| compound | symmetry | theory | bulk modulus [GPa] |
|---|---|---|---|
| AgBaO2 | Cmmm | MACE-MPA-0 (machine-learned potential) | 75 |
| SnZn2Se2S2 | P2 | PET-MAD-S 1.6 (machine-learned potential) | 46 |
| Ti12SnPb3 | Imm2 | PET-MAD-S 1.6 (machine-learned potential) | 98 |
| MoTaSi | P-62m | PBEsol | 245 |
| Bi2GaHf6 | P-62m | PBEsol | 118 |
| Ni2RuCoSi2 | Pmn21 | r²SCAN | 213 |
| Ti2PbSnO6 | I4mm | WC | 85 |
| In8AsP2Sb5 | Cm | PET-MAD-S 1.6+D3(BJ) (machine-learned potential) | 50 |
| Hf2Pd2Au | Cmcm | PBEsol | 167 |
| Ti2MoAu | P4/mmm | PBEsol | 174 |
| Ga4Sr3 | Immm | PET-OMat-S (machine-learned potential) | 31 |
| Sc6MoAs2 | P-62m | PET-OMAD-S (machine-learned potential) | 81 |
| Os6TiTa2Mg3 | Cmmm | r²SCAN | 204 |
| Ru5Mo3 | P-6m2 | PET-MAD-S 1.6 (machine-learned potential) | 226 |
| Ba4Se3Te | Pmmm | PBEsol | 38 |
| BaAgSi | P63/mmc | PBEsol | 52 |